First-principles data

a 5-layer stack of WSe2 in AbA BcB AbA BcB CaC stacking, sites lettered from the bottom, anions in capitals by r2SCAN+rVV10 (remark: not checked against measurements) → conduction band minimum relative to the vacuum above (at 0.56 of the way from Γ to K) -3.878 eV, share of the conduction band minimum on layer 1 from the bottom 10 %, share of the conduction band minimum on layer 2 from the bottom 24 %, share of the conduction band minimum on layer 3 from the bottom 39 %, share of the conduction band minimum on layer 4 from the bottom 21 %, share of the conduction band minimum on layer 5 from the bottom 5 %
5-layer stack of BN in Ab Ba Ac Ca Ac stacking, site order: bottom to top, uppercase = anion by r2SCAN+rVV10 (remark: not checked against measurements) → conduction band minimum relative to the vacuum above (at M) -1.234 eV, share of the conduction band minimum on layer 1 from the bottom 2 %, share of the conduction band minimum on layer 2 from the bottom 15 %, share of the conduction band minimum on layer 3 from the bottom 34 %, share of the conduction band minimum on layer 4 from the bottom 39 %, share of the conduction band minimum on layer 5 from the bottom 11 %